Simulation summary

At the RPBE//r²SCAN+rVV10 level, the reaction Al(Me2amd)3* + 3 H* (on O) → Al vacancy holding 3 H + Al(Me2amd)3(g) (Me2amd = N,N'-dimethylacetamidinate) at a top Al atom (originally bonded to 3 O) on clean surface of amorphous Al₂O₃ (in-plane supercell area: 1.11 nm2) (remark: not checked against measurements; a state may be metastable; crowded by its periodic images; one patch of a glass that a learned potential made) shows an E_des(etch product) of -0.22 eV.

According to HSE06-D3(BJ)//r²SCAN+rVV10, the reaction Hf* + 4 F* → Hf vacancy + HfF4(g) at a top Hf atom (originally bonded to already come out onto the surface, 6.3 Å from its site, and has 6 F) on fluorine-terminated m-HfO₂(-111) with a F surface density of 18.3 nm⁻² (rebuilt surface, 1.31 nm² simulation cell) (remark: not checked against measurements; the surface has many rebuilt forms, and lower ones may exist; the surface is metastable, as it has a lower form) has an E_des(etch product) of 2.64 eV.

According to RPBE//r²SCAN+rVV10, the reaction Sn* + 4 F* → Sn vacancy + SnF4(g) at a top Sn atom (originally bonded to 5 O and 1 F) on fluorinated (110) face of rutile-phase SnO₂ carrying 9.3 fluorine atoms per square nanometer (in-plane supercell area: 1.29 nm2) (remark: not checked against measurements; sensitive to the slab's thickness) has an E_des(etch product) of 2.67 eV.

According to HSE06-D3(BJ)//r²SCAN+rVV10, the reaction ZnBr* + F* → Zn vacancy + ZnFBr(g) at a top Zn atom (originally bonded to 5 F) on ZnF2(110) (1.65 nm² cell) (remark: not checked against measurements) has an E_des(etch product) of 3.17 eV.

According to rev-vdW-DF2//r²SCAN+rVV10, the reaction Ga(NH3)2* + 3 F* → Ga vacancy + GaF3(NH3)2(g) at a top Ga atom (originally bonded to 5 F) on fivefold site of GaF₃(01-12) (in-plane supercell area: 2.01 nm2) (remark: not checked against measurements; a state may be metastable) has an E_des(etch product) of 3.92 eV.

At the RPBE//r²SCAN+rVV10 level, the reaction Zr(CH3)4* → Zr vacancy + Zr(CH3)4(g) at a top Zr atom (originally bonded to 6 F) on (-111)-oriented β-ZrF₄ surface (in-plane supercell area: 1.80 nm2) (remark: not checked against measurements) shows an E_des(etch product) of -0.50 eV.

According to HSE06-D3(BJ)//r²SCAN+rVV10, the reaction Hf(py)2* + 4 Cl* → Hf vacancy + HfCl4(py)2(g) (py = pyridine) at a top Hf atom (originally bonded to 4 O and 3 Cl) on chlorinated monoclinic HfO₂(-111) surface at a Cl coverage of 9.2 nm⁻² (in-plane supercell area: 1.31 nm2) (remark: not checked against measurements; a state may be metastable; crowded by its periodic images; includes the strain of a crowded layer; may include a rearrangement of the surface) has an E_des(etch product) of 2.25 eV.

At the r²SCAN+rVV10 level, the reaction Mg(OCH3)* + F* → Mg vacancy + MgF(OCH3)(g) at a top Mg atom (originally bonded to 5 F) on (110) MgF₂ (in-plane supercell area: 1.58 nm2) (remark: not checked against measurements) shows an E_des(etch product) of 6.22 eV.

According to ωB97M-V//r²SCAN+rVV10, the reaction Al(NMe2)2* + F* → Al vacancy + AlF(NMe2)2(g) at a top Al atom (originally bonded to 5 F) on amorphous AlF₃ (in-plane supercell area: 1.39 nm2) (remark: not checked against measurements; one site of one small amorphous model) has an E_des(etch product) of 4.67 eV.

At the HSE06-D3(BJ)//r²SCAN+rVV10 level, the reaction Co(CO)* + 2 Cl* → Co vacancy + CoCl2(CO)(g) at a top Co atom (originally bonded to 5 Cl) on (10-14) CoCl₂ (in-plane supercell area: 1.49 nm2) (remark: not checked against measurements; another spin state is close in energy) shows an E_des(etch product) of 3.36 eV.

At the ωB97M-V//r²SCAN+rVV10 level, the reaction HfI3* + F* → Hf vacancy + HfFI3(g) at a top Hf atom (originally bonded to 6 F) on amorphous HfF₄ (in-plane supercell area: 1.39 nm2) (remark: not checked against measurements; a state may be metastable; one site of one small amorphous model) shows an E_des(etch product) of 2.74 eV.

At the RPBE//r²SCAN+rVV10 level, the reaction Ga(C2H5)2* + F* → Ga vacancy + GaF(C2H5)2(g) at a top Ga atom (originally bonded to 3 F and 2 O) on (010) surface of fluorinated β-Ga₂O₃, 11.6 F atoms/nm² (in-plane supercell area: 1.37 nm2) (remark: not checked against measurements; a state may be metastable; the surface is metastable, as it has a lower form) shows an E_des(etch product) of 1.57 eV.

At the HSE06-D3(BJ)//r²SCAN+rVV10 level, the reaction Mn(hfac)* + Cl* → Mn vacancy + MnCl(hfac)(g) at a top Mn atom (originally bonded to 5 Cl) on (10-14) MnCl₂ (in-plane supercell area: 1.58 nm2) (remark: not checked against measurements) shows an E_des(etch product) of 2.42 eV.

At the r²SCAN+rVV10 level, the reaction Ni(PEt3)* + 2 Cl* → Ni vacancy + NiCl2(PEt3)(g) at a top Ni atom (originally bonded to 5 Cl) on (10-14) NiCl₂ (in-plane supercell area: 1.44 nm2) (remark: not checked against measurements; a structure isn't fully relaxed; another spin state is close in energy) shows an E_des(etch product) of 3.43 eV.

At the HSE06-D3(BJ)//r²SCAN+rVV10 level, the reaction Y* + 3 F* → Y vacancy + YF3(g) at a top Y atom (originally bonded to 8 F) on YF3(010) (1.66 nm² cell) (remark: not checked against measurements) shows an E_des(etch product) of 5.97 eV.

At the r²SCAN+rVV10 level, the reaction Zn(Me2amd)* + F* → Zn vacancy + ZnF(Me2amd)(g) (Me2amd = N,N'-dimethylacetamidinate) at a top Zn atom (originally bonded to 4 F and 1 O) on fluorinated wurtzite ZnO(10-10) with 11.9 F/nm² (in-plane supercell area: 1.34 nm2) (remark: not checked against measurements; the surface is metastable, as it has a lower form) shows an E_des(etch product) of 3.12 eV.

According to rev-vdW-DF2//r²SCAN+rVV10, the reaction Mo(CO)4* → Mo(CO)4(g) at the added Mo atom (originally bonded to 4 Mo) on Mo(110) with one atom added on the surface (in-plane supercell area: 1.75 nm2) (remark: not checked against measurements; a state may be metastable) has an E_des(etch product) of 6.10 eV.

At the r²SCAN+rVV10 level, the reaction Fe(CO)* + 2 Cl* → Fe vacancy + FeCl2(CO)(g) at a top Fe atom (originally bonded to 5 Cl) on (10-14) FeCl₂ (in-plane supercell area: 1.50 nm2) (remark: not checked against measurements; another spin state is close in energy; includes a rearrangement of the surface; the vacancy's form may be peculiar to r2SCAN+rVV10) shows an E_des(etch product) of 2.07 eV.

According to r²SCAN+rVV10, the reaction Mg(HCOO)2* → Mg vacancy + Mg(HCOO)2(g) at a top Mg atom (originally bonded to 5 Cl) on (10-14) MgCl₂ (in-plane supercell area: 1.56 nm2) (remark: not checked against measurements) has an E_des(etch product) of 3.28 eV.

According to RPBE//r²SCAN+rVV10, the reaction Ca(Me2amd)2* + 2 H* (on O) → Ca vacancy holding 2 H + Ca(Me2amd)2(g) (Me2amd = N,N'-dimethylacetamidinate) at a top Ca atom (originally bonded to 5 O) on bare (100) facet of CaO (in-plane supercell area: 1.37 nm2) (remark: not checked against measurements; a state may be metastable) has an E_des(etch product) of 1.11 eV.

According to ωB97M-V//r²SCAN+rVV10, the reaction Sr(C2H5)* + F* → Sr vacancy + SrF(C2H5)(g) at a top Sr atom (originally bonded to 7 F) on (111) SrF₂ (in-plane supercell area: 1.29 nm2) (remark: not checked against measurements) has an E_des(etch product) of 6.49 eV.

At the ωB97M-V//r²SCAN+rVV10 level, the reaction InH* + 2 F* → In vacancy + InHF2(g) at a top In atom (originally bonded to 6 F) on (01-12) InF₃ (in-plane supercell area: 1.17 nm2) (remark: not checked against measurements; a state may be metastable) shows an E_des(etch product) of 3.59 eV.

At the RPBE//r²SCAN+rVV10 level, the reaction Cu(OCH3)2* → Cu vacancy + Cu(OCH3)2(g) at a top Cu atom (originally bonded to 4 Cl) on (001) CuCl₂ (in-plane supercell area: 1.67 nm2) (remark: not checked against measurements; a lower magnetic state may exist; a state may be metastable; its electronic state is in doubt) shows an E_des(etch product) of 1.71 eV.

At the RPBE//r²SCAN+rVV10 level, the reaction Sc(NMe2)* + 2 F* → Sc vacancy + ScF2(NMe2)(g) at a top Sc atom (originally bonded to 5 F) on ScF3(100) at its fivefold site (1.62 nm² cell) (remark: not checked against measurements; a state may be metastable; the vacancy's form may be peculiar to r2SCAN+rVV10) shows an E_des(etch product) of 4.12 eV.